Crystal & Symmetry & Method & Result \\
\hline
ScRhPt6 & No. 123 & r2SCAN & density of states at the Fermi level with spin-orbit coupling 1.02 per eV per atom; cohesive energy with SOC 5.53 eV/atom \\
CsKUSe4 & Cmcm & r2SCAN+rVV10 & density of states at the Fermi level with spin-orbit coupling 0.07 per eV per atom \\
RuIr & No. 59 & r2SCAN & density of states at the Fermi level with spin-orbit coupling 0.89 per eV per atom; cohesive energy with SOC 6.28 eV/atom \\
VRhPt2 & Amm2 & r2SCAN & density of states at the Fermi level with spin-orbit coupling 0.81 per eV per atom; cohesive energy with SOC 5.52 eV/atom \\
Pt2AgAu & No. 160 & r2SCAN & density of states at the Fermi level with spin-orbit coupling 0.56 per eV per atom \\
Ca2PdCu3Sb4 & P-4m2 & r2SCAN & density of states at the Fermi level with spin-orbit coupling 0.34 per eV per atom \\
SiBiP & No. 9 & r2SCAN+rVV10 & density of states at the Fermi level with spin-orbit coupling 0.16 per eV per atom \\
Sr2CaAg3Bi4 & No. 115 & r2SCAN+rVV10 & density of states at the Fermi level with spin-orbit coupling 0.15 per eV per atom \\
TaW2MnB4 & No. 25 & r2SCAN & density of states at the Fermi level with spin-orbit coupling 0.29 per eV per atom; cohesive energy with SOC 6.85 eV/atom \\
Sr2MgSn8 & No. 123 & r2SCAN & density of states at the Fermi level with spin-orbit coupling 0.56 per eV per atom \\
Mg2IrCu & No. 225 & r2SCAN & density of states at the Fermi level with spin-orbit coupling 0.34 per eV per atom; cohesive energy with SOC 3.66 eV/atom \\
Hf5AuSb3 & No. 193 & r2SCAN & density of states at the Fermi level with spin-orbit coupling 0.37 per eV per atom \\
Mo2NiPt & Pmm2 & r2SCAN & density of states at the Fermi level with spin-orbit coupling 0.74 per eV per atom \\
LaRh6Sn4 & No. 187 & r2SCAN & density of states at the Fermi level with spin-orbit coupling 0.38 per eV per atom \\
Hf2TaPd & No. 123 & r2SCAN & density of states at the Fermi level with spin-orbit coupling 0.69 per eV per atom \\
SrRu2IrGa4 & No. 166 & r2SCAN & density of states at the Fermi level with spin-orbit coupling 0.49 per eV per atom \\